First-principles data

formula & case & functional & remark & result \\
\hline
wurtzite AlN alloyed with Sc at 16.7% of the cation sites & stress-free, one Al₄₀Sc₈N₄₈ SQS, homogeneous ferroelectric reversal along the path through the layered-hexagonal nonpolar reference & LDA & not checked against measurements & ΔEsw (switching barrier) 111.7 meV per formula unit; ΔE between final and initial polarization states, E_final − E_initial, with dopants kept on their original sites 0.9 meV per formula unit \\
Pca2₁ ZrO₂ with 6.25% Sc on cation sites, compensated by vacancies on 1.56% of O sites & (111) film, -1% biaxial strain, Zr₃₀Sc₂O₆₃ SQS cell, homogeneous polarization switching via the tetragonal phase & HSE06 on r²SCAN+rVV10 geometries & not checked against measurements; probably an upper bound & ΔEsw (switching barrier) 27.6 meV per formula unit \\
Pca2₁ HfO₂ with 3.12% Sr on cation sites, compensated by vacancies on 1.56% of O sites & (001) film, -2% biaxial strain, Hf₃₁SrO₆₃ SQS cell, homogeneous polarization switching via the tetragonal phase & HSE06 on r²SCAN+rVV10 geometries & not checked against measurements; the tetragonal structure is distorted & ΔEsw (switching barrier) 72.4 meV per formula unit \\
wurtzite GaN alloyed with B at 16.7% of the cation sites & (0001) film, εxx = εyy = +1%, single SQS cell (Ga₄₀B₈N₄₈), lowest unconstrained switching pathway found, 48 f.u. switched & LDA & not checked against measurements & ΔEsw (switching barrier) 103.9 meV per formula unit \\
polar orthorhombic HfO₂ (space group 29) with a cation-site Ti fraction of 12.5% & fully relaxed, one Hf₂₈Ti₄O₆₄ SQS, uniform shift-across (SA) switching path through Pbcm, O passing through the cation planes & r²SCAN & not checked against measurements & ΔEsw (switching barrier) 147.5 meV per formula unit; ΔE between final and initial polarization states, E_final − E_initial, with dopants kept on their original sites -0.1 meV per formula unit; Ps = ΔP/2 along the c axis 72.4 μC cm⁻² \\
polar orthorhombic (Pca21) ZrO2 with Mg on 3.12% of the cation sites and compensating vacancies on 1.56% of the O sites & stress-free, one quasi-random Zr31MgO63 cell, uniform polarization reversal through the tetragonal structure & r²SCAN+rVV10 & not checked against measurements & ΔEsw (switching barrier) 30.8 meV per formula unit; ΔE between final and initial polarization states, E_final − E_initial, with dopants kept on their original sites 8.0 meV per formula unit; Ps = ΔP/2 along the c axis 49.3 μC cm⁻² \\
Hf₀.₅Zr₀.₅O₂ in the polar orthorhombic Pca2_1 structure with Y replacing 6.25% and Ga replacing 6.25% of the cations, charge-balanced by vacancies on 3.12% of the O sites & zero stress, single Hf₁₄Zr₁₄Y₂Ga₂O₆₂ SQS, homogeneous polarization switching via the tetragonal phase & r²SCAN & not checked against measurements; the tetragonal structure is distorted & ΔEsw (switching barrier) 44.0 meV per formula unit; ΔE between final and initial polarization states, E_final − E_initial, with dopants kept on their original sites 39.1 meV per formula unit; Ps = ΔP/2 along the c axis 38.9 μC cm⁻² \\
wurtzite-type AlN with magnesium substituted on 12.5% and zirconium on 12.5% of the cation sites & zero external stress, single Al₃₆Mg₆Zr₆N₄₈ SQS cell, lowest-lying free (unconstrained) switching path found, 48-f.u. cell & r²SCAN & not checked against measurements & ΔEsw (switching barrier) 62.7 meV per formula unit \\
ZrO₂ in space group Pca2₁ (No. 29) & (111) film biaxially strained by -2%, P reversal in 32 f.u., lowest path found, path unconstrained & r²SCAN+rVV10 & not checked against measurements & ΔEsw (switching barrier) 24.1 meV per formula unit \\
wurtzite Al₀.₇₅Sc₀.₂₅N alloyed with Y at 2.08% of the cation sites & zero external stress, single Al₃₅Sc₁₂YN₄₈ SQS cell, lowest-lying free (unconstrained) switching path found, 48-f.u. cell & GGA-PBEsol & not checked against measurements & ΔEsw (switching barrier) 66.5 meV per formula unit \\
polar Pca2₁ ZrO₂ with cation-site fractions of 3.12% Ca and 3.12% Mo & zero external stress, single Zr₃₀CaMoO₆₄ SQS cell, lowest-lying free (unconstrained) switching path found, 32-f.u. cell & LDA & not checked against measurements & ΔEsw (switching barrier) 19.1 meV per formula unit \\
Pca2₁ HfO₂ with 18.8% Fe on cation sites, compensated by vacancies on 4.69% of O sites & fully relaxed, one Hf₂₆Fe₆O₆₁ SQS, uniform shift-across (SA) switching path through Pbcm, O passing through the cation planes & r²SCAN & not checked against measurements; an electronic state is unsure & ΔEsw (switching barrier) 177.3 meV per formula unit; ΔE between final and initial polarization states, E_final − E_initial, with dopants kept on their original sites 12.0 meV per formula unit; Ps = ΔP/2 along the c axis 75.9 μC cm⁻² \\
wurtzite GaN with Y on 33.3% of the cation sites & stress-free, one quasi-random Ga32Y16N48 cell, uniform polarization reversal through the layered hexagonal structure & HSE06 on r²SCAN+rVV10 geometries & not checked against measurements & ΔEsw (switching barrier) 252.6 meV per formula unit \\
wurtzite AlN alloyed with B at 4.17% of the cation sites & (0001) film, εxx = εyy = 0%, single SQS cell (Al₄₆B₂N₄₈), lowest unconstrained switching pathway found, 48 f.u. switched & r²SCAN & not checked against measurements & ΔEsw (switching barrier) 84.1 meV per formula unit \\
wurtzite GaN with Sc on 25% of the cation sites & (0001) film at -2% biaxial strain, one quasi-random Ga36Sc12N48 cell, lowest unconstrained path found for polarization reversal in 48 formula units & LDA & not checked against measurements & ΔEsw (switching barrier) 102.9 meV per formula unit \\
polar Pca2₁ Hf₀.₅Zr₀.₅O₂ with cation-site fractions of 3.12% Ga and 3.12% Ta & σ = 0, one Hf₁₅Zr₁₅GaTaO₆₄ SQS supercell, coherent polarization reversal with polar/spacer layer exchange & LDA & not checked against measurements; another path to the same state is lower & ΔEsw (switching barrier) 121.8 meV per formula unit \\